{"compound": "self-trapped-hole peroxide state (q = +2) in a-In-Ga-Zn-O with In:Ga:Zn = 4:2:3", "method": "HISS", "remark": "a learned potential made the glass; not checked against measurements, and a related check on crystals missed", "SD of ε(+2/0) over sites at the valence band top [eV]": 0.22, "standard deviation among valence-band-edge sites of the +2/0 charge-state transition level referenced to the valence band maximum [eV]": 0.22}
{"compound": "self-trapped holes (a peroxide at charge +2) in amorphous InGaZnO4", "method": "HISS", "remark": "a learned potential made the glass; not checked against measurements, and a related check on crystals missed", "SD of ε(+2/0) over sites at the valence band top [eV]": 0.17, "standard deviation among valence-band-edge sites of the +2/0 charge-state transition level referenced to the valence band maximum [eV]": 0.19}